Calculated properties

Q: What does HISS give for a Si dangling bond (backed by three Si, a centre of the Pb family) near the interface of SiO2 on Si0.75Ge0.25(110) strained to Si (0.9 Å into the Si0.75Ge0.25 from interface 1, total charge -1, reaction: Si-H + H in a bond of the channel → bare Si + H2) (remark: one path at one site in one model; the bonds that change differ from those named; the same calculation in HSE06 missed its lab check)?
A: The ETS − EIS is 0.91 eV, the backward barrier is 1.03 eV and the reaction energy, ΔE is -0.12 eV.

Q: What does DFT-HSE06 give for an O vacancy near the interface of SiO2 on the polar faces of 4H-SiC (3.1 Å into the amorphous SiO2 from interface 1, the Si face, (0001), of 4H-SiC against SiO2, total charge 0, reaction: Si-Si + HF → Si-F + H-Si) (remark: one path at one site in one model; not checked against measurements)?
A: The ETS − EIS is 0.65 eV, the backward barrier is 2.42 eV and the reaction energy, ΔE is -1.77 eV.

Task: estimate the HISS result for an O vacancy near the interface of SiO2-on-Si(001) (structure model 3) (0.1 Å into the amorphous SiO2 from interface 1, total charge 0, reaction: Si-Si + NH3 → Si-NH2 + H-Si) (remark: one path at one site in one model; the bonds that change differ from those named; may include a change elsewhere in the stack; not checked against measurements).
Answer: ETS − EIS 1.69 eV, backward barrier 2.16 eV and reaction energy, ΔE -0.47 eV

Task: estimate the DFT-HSE06 result for a Ga dangling bond back-bonded to three N atoms near the interface of SiO2 on the polar faces of GaN (0.7 Å into the GaN from interface 1, the Ga face, (0001), of GaN against SiO2, total charge 0, reaction: Ga• + H2S → Ga-SH + H) (remark: one path at one site in one model; the dangling bond's spin starts on another atom; a route with other bond changes is lower; the released atom ends up bonded, not free; not checked against measurements).
Answer: ETS − EIS 1.58 eV and backward barrier 0.97 eV

Task: estimate the DFT-HSE06 result for a Ge dangling bond (backed by two Ge and one O) near the interface of GeO2 on Ge(001) (0.9 Å into the Ge from interface 1, total charge 0, reaction: Ge-F + H2O → Ge-OH + HF) (remark: one path at one site in one model; more than one step, with one saddle converged; not checked against measurements).
Answer: ETS − EIS 0.83 eV and backward barrier 0.74 eV

Q: What does DFT-HSE06 give for an O vacancy near the interface of amorphous Al2O3 on β-Ga2O3(-201) (6.0 Å into the β-Ga2O3 from interface 2, total charge +1, reaction: H in the O vacancy → the vacancy + H on a nearby anion) (remark: one path at one site in one model; not checked against measurements)?
A: The ETS − EIS is 1.86 eV, the backward barrier is 0.94 eV and the reaction energy, ΔE is 0.92 eV.

Task: estimate the r²SCAN+rVV10 result for O vacancy in the vicinity of the a-SiO2/a-HfO2 interface (model no. 2) (2.6 Å into the amorphous HfO2 from interface 1, total charge 0, reaction: the O vacancy + H2 → 2 H on its cations) (remark: one path at one site in one model; not checked against measurements).
Answer: ETS − EIS 0.63 eV

Q: What does HISS give for a vacant O site near the interface of La-doped HfO2/SiO2 on Si(001) (4.8 Å into the amorphous HfO2 from interface 2, the first interface of SiO2 with HfO2, total charge 0, reaction: the O vacancy + H2 → 2 H on its cations) (remark: one path at one site in one model; the reactants have a lower arrangement; not checked against measurements)?
A: The ETS − EIS is 0.34 eV and the reaction energy, ΔE is -2.21 eV.